DFT results

180° ferroelectric domain wall lying in the (10-10) plane of wurtzite Al₀.₅₈₃Y₀.₄₁₇N, zigzag inversion domain boundary (IDB*), single random configuration of 216 sites
functional: r²SCAN+rVV10
⟨d(Al)⟩ in the domain interior: 1.938 Å
⟨d(Y)⟩ in the domain interior: 2.277 Å
average aluminum bond length at the domain wall: 1.929 Å
average yttrium bond length at the domain wall: 2.269 Å

the gas-phase reaction SiMe2(NMe2)2 → SiMe2(NMe2) + NMe2
functional: PBE0-D3(BJ)
remark: not checked against measurements
DH_298 (bond dissociation enthalpy): 377.9 kJ mol⁻¹
reaction entropy change at 298 K, 1 bar: 201 J/(mol K)

third transition state in the aqueous cleavage of the Si-N bond of Si(OH)3-NH2 (a cluster model of silicon nitride) by water (helped by NH4⁺), 3 further explicit waters, etchant at 1 mol/L, associative path; at this point: Si-N breaks
functional: ωB97M-V/SMD//B3LYP-D4
WBI of the Si–N bond to the leaving group: 0.23
IAO net charge q(Si) of the central atom: 1.89 e
intrinsic atomic orbital (IAO) charge of the departing nitrogen: -0.81 e

CF2 adsorbed on dried amorphous SiO2, with strained, exposed Si and 1.4 free OH per nm², coverage 0.69 per nm², intact
functional: ωB97M-V//r²SCAN+rVV10
remark: the same calculation in r2SCAN+rVV10 missed its lab check; one small patch, and a learned potential made the glass; the surface is metastable, as it has a lower form; at best metastable, as a reacted form is lower in r2SCAN+rVV10
E_slab+ads − E_slab − E_ads,free: -0.36 eV

GaAs [#216], interstitial Frank partial, Burgers vector 1/3⟨111⟩, line along ⟨110⟩, fault plane (111), core structure: 5/7 ring, with every atom fourfold, dipole array with cores 20 Å apart
functional: r²SCAN
remark: not checked against measurements; the cell has little or no gap, so it may not be converged
smallest bond angle in the gallium-core dislocation structure: 82 deg
largest bond angle in the Ga core: 138 deg

pristine (0001) facet of α-phase Al₂O₃, surface Al atom (bonded to 3 O, and to F of the adsorbate; 0.3 Å above the adsorbate-free surface's top heavy atom) beside intact adsorbed MoF6, adsorbed at an areal density of 0.73/nm²
functional: r²SCAN on r²SCAN+rVV10 geometries
remark: partly dissociated, with a bond stretched by over 18%; at best metastable, as a reacted form is lower; a bond of the surface opens
Bader atomic charge q(Al) in the electronic ground state: 2.49 e
final-state Bader charge of Al, including the core-hole charge: 3.00 e

Ge-terminated Si(001)-(2×1), clean apart from the reaction site, with Ge as the top atomic layer, reaction BH* → B* + H* (decomposition of an adsorbed fragment; the group's H moves to a surface Ge atom that is three or more bonds from its site) bridging neighbouring atoms of two dimers in one row (Ge and Ge), lateral cell area of 2.36 nm²
functional: r²SCAN+rVV10
remark: not checked against measurements; a state with two lone dangling bonds may have a lower, spin-polarized form; its electronic state is in doubt; the reference surface relaxed to a lower form; the surface rearranged as it relaxed
ΔE_rxn: 1.20 eV

GaMe3 adsorbed on bare Si(100), with buckled dimers (p(2×2)), coverage 0.85 per nm², reacted: split into GaC2H6 (on Si) and CH3 (on Si), 1 Ga-C bond opened
functional: ωB97M-V//r²SCAN+rVV10
remark: the same calculation in r2SCAN+rVV10 missed its lab check; other products may be lower
energy of reactive adsorption from the gas phase, negative for exothermic adsorption: -2.98 eV

TiN (100), bare, bis(cyclopentadienyl)ruthenium adsorbed on a full inhibitor layer of 3-hexyne (bound by hexyne → C6H9* + ½ H2; 2.8 per nm²), slab cell with a surface area of 1.78 nm²
functional: r²SCAN+rVV10
remark: its electronic state is in doubt
d(H_mol···C_inh), shortest: 2.65 Å
Δz of the precursor's Ru from the undisturbed layer's top heavy atom, positive above it: 1.6 Å
net charge of the adsorbed molecule by Bader charge analysis: 0.01 e

Pt substituting for one Mo atom at a depth of 2.1 Å in Mo(110)
functional: rev-vdW-DF2
remark: this method missed its lab check on pure metals
substitutional energy of Pt at the Mo site (μ_Pt and μ_Mo from the pure solids): 0.36 eV
energy of segregation from the corresponding site 4.4 Å deep to this site (negative if favorable): 0.02 eV

product complex of the gas-phase ligand exchange Ru(C2H5)Cp(CO)2 + BH3 → RuHCp(CO)2 + BH2CH2CH3, singlet spin state
functional: ωB97X-D3(BJ)
r_B–C (bond formed during the reaction): 1.60 Å
bond order (Mayer) of the B–C bond formed on going from reactants to products: 1.06

gaseous AlCl2(PH3), name: dichloro(phosphine)aluminium
functional: binary-encounter-Bethe (BEB) theory on Hartree-Fock orbitals with an ωB97M-V threshold
remark: not checked against measurements
total electron-impact ionization cross section Q_ion(8 eV): 0.165 Å²
total electron-impact ionization cross section Q_ion(10 eV): 0.625 Å²
total electron-impact ionization cross section Q_ion(12 eV): 1.06 Å²
total electron-impact ionization cross section Q_ion(15 eV): 2.90 Å²
total electron-impact ionization cross section Q_ion(20 eV): 6.39 Å²
total electron-impact ionization cross section Q_ion(30 eV): 10.8 Å²

O vacancy holding two H in amorphous In-Ga-Zn oxide (In:Ga:Zn = 1:3:6), Fermi energy set to the CBM, with respect to ½O₂ and ½H₂
functional: HISS
remark: a learned potential made the glass; not checked against measurements
standard deviation of the formation energy over sites, charge state +2: 0.22 eV
standard deviation of the formation energy over sites, charge state 0: 0.42 eV

GaN, fluorine–arsenic complex (FN–AsN), charge +2, atom: As with 4 Ga at 2.23 to 2.28 Å, part of the defect
functional: HSE06 ΔSCF on r²SCAN geometries
remark: such values missed their lab check
As 3d binding energy minus that of arsenic substituting for gallium in charge state +2: -4.17 eV

conversion of adsorbed NH₃ and adsorbed bromine into adsorbed NH₂ and adsorbed HBr on Al/Sc-terminated Al₃Sc(111)
functional: optB88-vdW//rev-vdW-DF2
remark: the same calculation in rev-vdW-DF2 missed its lab check
Ea relative to separately adsorbed reactants: 1.59 eV

aqueous [Fe(CN)4(H2O)2]⁻, octahedral, doublet, ligand bound by 4 C; ligand, in any protonation state: cyanide
functional: B3LYP-D4/C-PCM with no outer waters
shortest Fe–C_lig distance: 1.914 Å
longest bond length from Fe to the ligand's C: 1.968 Å
d_min(Fe–OH2): 2.024 Å
longest Fe–O(aqua) distance: 2.029 Å

the reaction SiF3N(CH3)2* → N(CH3)2* + SiF3* on Si-terminated CoSi2(111)
functional: harmonic transition-state theory on r²SCAN+rVV10//rev-vdW-DF2
remark: the same calculation in rev-vdW-DF2 missed its lab check on barriers; only an estimate, as no saddle converged
lg(k_fwd/s⁻¹) at 200 °C: 1.0
lg(k_fwd/s⁻¹) at 300 °C: 2.7
lg(k_fwd/s⁻¹) at 400 °C: 3.9
log10 of the reverse rate constant in s⁻¹ at 300 °C, per site at unit coverages: -3.9
log10 γ at 300 °C, γ = reaction probability per gas-surface collision: -9.7

gas-phase electron-impact dissociative ionization e + Pd(O₂CH)₂ → Pd(O₂CH)⁺ + O₂CH + 2e
functional: PBE0-D3(BJ)//ωB97X-D3(BJ)
remark: not checked against measurements
thermochemical threshold at 0 K: 12.29 eV

one Ru atom on free-standing monolayer 1H-MoS2 with two S vacancies, one in each face and as close as they can be, at 2% biaxial tension, at the transition state for passing through
functional: r²SCAN+rVV10
remark: the spin state depends on the k-mesh
m_Hirshfeld(Ru): 0.79 Bohr magnetons
N↑ − N↓: 0 Bohr magnetons

HfAl [#63], chemical (antisite) disorder, long-range order parameter S = 0.00, with 1 fully ordered and 0 fully disordered, static lattice, directionally averaged
functional: LDA + Kubo-Greenwood on PBEsol geometries
remark: not checked against measurements; the lattice partly rebuilt itself on relaxing; a cell changed shape, which a film might not allow
residual resistivity ρ0: 171 micro-ohm cm

electron-induced heterolytic cleavage SiClBrI₂ → SiBrI₂⁺ + Cl⁻ in the gas phase
functional: PBE0-D3(BJ)//ωB97X-D3(BJ)
remark: not checked against measurements
thermochemical threshold at 0 K: 8.13 eV

HCl-induced Hf–O bond scission in Hf(OH)₃-OSi(OH)₃ (a cluster representing hafnium silicate) in water, route starting with metal binding of the new group, in 1 M pre-associated etchant with 3 extra explicit solvent waters
functional: ωB97M-V/C-PCM//B3LYP-D4
remark: this method missed its lab check; rough, as its top isn't a saddle; the metal has fewer neighbors than in many solids, so may react far more easily than its film; the metal may hold too few waters; ωB97M-V's barriers on metals are below measured ones; forms with a further bridge, which can be much lower, were left out
largest free energy barrier at 25 °C measured from the reactants or any preceding minimum: 83.7 kJ mol⁻¹
log10 of the Eyring rate constant per bond (s⁻¹) at 25 °C and 1 M preassociated etchant: -1.9

Ba,Nb-codoped polar orthorhombic ZrO₂ (Pca2₁) with 3.12% Ba and 6.25% Nb on the cation sites, cell and ions relaxed to zero stress, single Zr₂₉Nb₂BaO₆₄ SQS cell
functional: r²SCAN
remark: not checked against measurements
bulk modulus (Voigt–Reuss–Hill average): 182 GPa
polycrystalline shear modulus in the Hill approximation: 97 GPa

adsorbate-free W(110), surface W atom (bonded to 10 W, and to 2 C of the adsorbate; 0.1 Å above the adsorbate-free surface's top heavy atom; one of 3 alike) beside the adsorbed product of the step aniline → NHPh* + H* (aniline dissociates at a bond to H), adsorbed at an areal density of 0.88/nm²
functional: RPBE ΔSCF on r²SCAN+rVV10 geometries
remark: its lab check passed, but had no case like this; the product may have lower forms
BE(W 4f7/2) relative to the Fermi edge with single-line experimental calibration: 31.17 eV
W 4f7/2 relative binding energy (substrate line set to zero): -0.22 eV

Si(CH3)(OC(CH3)(CHC(CH3)(O))) adsorbed on Ir(111)
functional: optB88-vdW//rev-vdW-DF2
remark: the same calculation in rev-vdW-DF2 missed its lab check
formation energy ΔEf with respect to gaseous CH₄, SiH₄, H₂O and H₂: 1.82 eV

amorphous InGaZnO₄ film surface with an areal OH density of 6.9/nm², inhibitor layer of butanethiol (bound by BuSH + OH* → C4H9S* + H2O), slab cell with a surface area of 1.16 nm²
functional: r²SCAN+rVV10
remark: this method missed its lab check on layers' densities and losses; one patch of a glass that a learned potential made; the slab has a lower form
ΔE per molecule added, θ = 0 → 0.9 nm⁻²: -0.80 eV
ΔE per molecule added, θ = 0.9 → 1.7 nm⁻²: -0.59 eV
ΔE per molecule added, θ = 1.7 → 2.6 nm⁻²: -0.56 eV
ΔE per molecule added, θ = 2.6 → 3.4 nm⁻²: -0.54 eV
ΔE per molecule added, θ = 3.4 → 4.3 nm⁻²: -0.18 eV
ΔE per molecule added, θ = 4.3 → 5.2 nm⁻²: -0.11 eV

B adsorbed on free-standing single-layer 2H-MoS₂
functional: r²SCAN+rVV10
remark: such values missed their lab check
ε(+1/+2) − Ev: -0.47 eV
Ec − ε(+1/+2): 2.24 eV
ε(+2/+1) − E_vac: -6.63 eV

unsupported (-111) nanosheet comprising 5 cationic layers of m-ZrO₂ (P21/c), H₂O uptake: 1 per 44 Å² per face
functional: PBEsol on r²SCAN+rVV10 geometries
remark: not checked against measurements; sensitive to the arrangement of H
vacuum-level difference ΔE_vac between the two sides (absolute value): 0.00 eV

a shorted capacitor of tetragonal (P4mm) PbTiO3 (001) between Pt(001) electrodes, 17 cation planes thick, ending in TiO2, fcc Pt strained to fit the film, abrupt single-domain model, with Sn in place of all the outermost cations at its top interface
functional: r²SCAN+rVV10
remark: not checked against measurements; carriers spilled into the film in r2SCAN+rVV10, so barriers and fields reflect a pinned band edge, not the interface; such voltages were far off in lab checks, mostly with the wrong sign
V_built-in (top-electrode minus bottom-electrode electron barrier, zero electric displacement): 0.67 V

a-In–Ga–Zn–O with cation ratio In:Ga:Zn = 5:1:6, Zn atom (bonded to 4 O; 3.71 Å from the defect) at an O vacancy (charge +2; the missing O was bonded to 2 In and 1 Ga; nearest metals In at 2.2 Å, Ga at 2.5 Å, Zn at 3.2 Å, Zn at 3.3 Å and In at 3.3 Å)
functional: LAK on r²SCAN geometries
remark: such values missed their lab check; a learned potential made the glass; includes a lasting rearrangement of the glass
C_Q (e²qQ/h) of ⁶⁷Zn: 22.6 MHz

SiH₂Cl₂(a) → SiH₂Cl(a) + Cl(a) on NiSi(111)-Ni/Si
functional: optB88-vdW//rev-vdW-DF2
remark: the same calculation in rev-vdW-DF2 missed its lab check; the saddle is mainly another motion than the bond's breaking; further bonds break past the saddle
transition-state energy relative to the adsorbed reactant: 0.41 eV
apparent activation energy relative to the gas-phase reactant: -0.08 eV

a bilayer of H-WSTe (Te-W-S from the bottom) on WSe2 in AbA BcB stacking, sites lettered from the bottom, anions in capitals, strained to a common lattice
functional: rev-vdW-DF2 in Quantum ESPRESSO on VASP's geometries
remark: not checked against measurements; a Janus layer's step is sensitive to this code's pseudopotentials
change in electrostatic potential from the bottom vacuum to the top vacuum: -1294.8 mV